Computed values

[HSE06 on r2SCAN+rVV10 geometries] an α-In2Se3-type monolayer of Ga2Se3, at +4% biaxial strain, relaxed from a polar start, fourfold metal below and sixfold above (remark: not checked against measurements; another form is lower than the polar one): calculated electronic band gap = 1.52 eV
[HSE06 on r2SCAN+rVV10 geometries] AlN in the flat-layer P6_3/mmc-type hexagonal structure (planarity imposed), 16.7% of cation sites occupied by Gd, zero external stress, random alloy modelled by one Al₄₀Gd₈N₄₈ SQS (remark: this method missed its lab check; 4f levels left out): calculated electronic band gap (counting any defect levels) = 3.26 eV
[HSE06 on r2SCAN+rVV10 geometries] vacancy-compensated Ba-doped Pca2₁ ZrO₂, Ba on 3.12% of cation sites and vacancies on 1.56% of O sites, Zr₃₁BaO₆₃ SQS (one configuration), (001) film strained biaxially by +1%, collective polarization reversal, anions crossing the cation planes, Pbcm-mediated: calculated electronic band gap (at the transition state) = 4.72 eV
[HSE06 on r2SCAN+rVV10 geometries] zinc blende AlN with Zn on 25% of the cation sites and Zr on 25% of the cation sites, stress-free, one quasi-random Al24Zn12Zr12N48 cell (remark: this method missed its lab check): calculated electronic band gap (counting any defect levels) = 2.35 eV
[HSE06 on r2SCAN+rVV10 geometries] TiO₂ in the anatase structure with Ti-site substitution of 3 Ce per 8 f.u., single quasirandom supercell with P1 symmetry at zero stress (remark: not checked against measurements; the anatase cell is probably only metastable; the anatase cell is partly reconstructed; functionals give different forms of the anatase cell; the relaxation didn't fully converge): calculated electronic band gap = 2.71 eV
[r2SCAN+rVV10] wurtzite GaN doped with 33.3% La on the cation sites, (0001) epitaxial film, -3% biaxial strain, alloy modeled by one Ga₃₂La₁₆N₄₈ SQS (remark: the same calculation in HSE06 missed its lab check): calculated electronic band gap (counting any defect levels) = 1.61 eV
[HSE06] wurtzite ZnO co-doped with Li (25% of cation sites) and Al (25% of cation sites), zero external stress, random alloy modelled by one Zn₂₄Li₁₂Al₁₂O₄₈ SQS (remark: this method missed its lab check): calculated electronic band gap (counting any defect levels) = 2.77 eV
[HSE06 on r2SCAN+rVV10 geometries] zincblende Ga₀.₇₅Sc₀.₂₅N with 4.17% B cation substitution, zero external stress, random alloy modelled by one Ga₃₄Sc₁₂B₂N₄₈ SQS (remark: this method missed its lab check): calculated electronic band gap (counting any defect levels) = 3.70 eV